Calculated properties

r²SCAN predicts that Al8Mn4Tm (I4/mmm, no. 139) has a net non-4f magnetic moment of 0.00 μB per formula unit.
r2SCAN+rVV10 gives kurnakovite (MgB3O3(OH)5·5H2O) an electron eff. mass (14° off the (100) normal) of 0.54 m_0, a me* (10° from [011]) of 0.55 m_0 and a me* (14° from [01−1]) of 0.56 m_0.
r2SCAN+U predicts that SnMn2Tl3F9 (P-3m1, no. 164) has an abs(m_spin) on Mn (SOC) of 4.22 μ_B.
r²SCAN gives Sn2NiZr3Hf3 (P-62m, no. 189) a NN Hf–Ni separation of 2.59 Å and a NN Zr–Sn separation of 2.99 Å.